DFT results

| Formula | Symmetry | Method | Result |
|---|---|---|---|
| monoclinic TmAc₂ScS₆ | #14 | r2SCAN meta-GGA | nearest neighbours (Sc–S) 2.55 Å; nearest neighbours (Tm–S) 2.64 Å; nearest neighbours (Ac–S) 2.98 Å |
| monoclinic Cs₆TlSb₃ | #11 | r2SCAN+rVV10 | nearest neighbours (Tl–Sb) 2.81 Å; nearest neighbours (Cs–Sb) 3.73 Å; nearest neighbours (Cs–Cs) 3.76 Å |
| LiTa3O8 | C2/c | r2SCAN meta-GGA | nearest neighbours (Ta–O) 1.86 Å; nearest neighbours (Li–O) 2.09 Å |
| orthorhombic ScRuP | #62 | r2SCAN meta-GGA | nearest neighbours (Ru–P) 2.39 Å; nearest neighbours (Sc–P) 2.72 Å |